crystal	symmetry	theory	remark	result
stannite-type CuZn2GaSe4	-	Boltzmann equation in r²SCAN	-	r2SCAN Boltzmann-transport lattice thermal conductivity anisotropy (highest/lowest direction) at 300 K 1.09; lattice contribution to the thermal conductivity along the least conducting axis at 300 K, calculated by solving the BTE with the r²SCAN functional 9.21 W/m·K; mean phonon Γ/ω (r2SCAN, 300 K) 1.4 %; κl,avg (300 K, phonon BTE, r2SCAN) 9.47 W/m·K
WMoTe2S2	Pmn21	Boltzmann equation in r²SCAN+rVV10	without scattering by electrons	r2SCAN Boltzmann-transport lattice thermal conductivity anisotropy (highest/lowest direction) at 300 K 8.47; minimum over directions of the lattice thermal conductivity (LTC) at 300 K using r²SCAN with a dispersion correction 2.10 W/m·K; κl,avg (300 K, phonon BTE, r2SCAN) 11.55 W/m·K
MnGeO4	Pmmm	Boltzmann equation in r²SCAN	without scattering by spins	r2SCAN Boltzmann-transport lattice thermal conductivity anisotropy (highest/lowest direction) at 300 K 1.86; lattice contribution to the thermal conductivity along the least conducting axis at 300 K, calculated by solving the BTE with the r²SCAN functional 32.62 W/m·K; κl,avg (300 K, phonon BTE, r2SCAN) 42.13 W/m·K; mean phonon thermal conductivity κph at 300 K and 20 nm grain size calculated with the r2SCAN functional 12.4 W/m·K
La2InO2	I4/mmm	Boltzmann equation in r²SCAN	without scattering by spins	r2SCAN Boltzmann-transport lattice thermal conductivity anisotropy (highest/lowest direction) at 300 K 3.65; lattice contribution to the thermal conductivity along the least conducting axis at 300 K, calculated by solving the BTE with the r²SCAN functional 1.17 W/m·K; κl,avg (300 K, phonon BTE, r2SCAN) 3.25 W/m·K